First-principles data

Calculations on MoO2Br2 adsorbed on AlN(0001) with 0.75 ML NH₂ + 0.25 ML NH₃ on the surface Al atoms (1.00 nm² of surface per supercell) with r2SCAN+rVV10 (remark: includes a surface proton's move; the polar slab has an unscreened field) yield a shortest distance from the molecule's Mo to the surface's N of 1.81 Å, a shortest distance from the molecule's O to the surface's H of 1.55 Å, an elongation of the molecule's most stretched Mo-Br bond on adsorption of 18 % and a net Bader charge of the adsorbed molecule of -0.77 e.